Simulation summary

orthorhombic (Pca2_1) HfO2(111) ferroelectric capacitor with Ru(0001) electrodes at zero bias, 6 cation planes thick, hcp Ru strained to fit the film, abrupt single-domain model, polarization counted from cubic fluorite, with 1/2 O removed and 1/2 N added for each outermost cation at its top interface, polarized toward the top interface, at the interface that the polarization points away from by r²SCAN+rVV10 (remark: not checked against measurements) => areal density of contacts from the film's O to the electrode's Ru 11.1 per nm², shortest length of contacts from the film's O to the electrode's Ru 1.98 Å, mean length of contacts from the film's O to the electrode's Ru 2.22 Å, areal density of contacts from the film's Hf to the electrode's Ru 33.4 per nm², shortest length of contacts from the film's Hf to the electrode's Ru 2.96 Å, mean length of contacts from the film's Hf to the electrode's Ru 3.43 Å